Computed values

platinum antimonide (Pt3Sb) [P63/mmc] | DFT-r2SCAN | DOS within ~0.2 eV of EF 0.643 states/eV per atom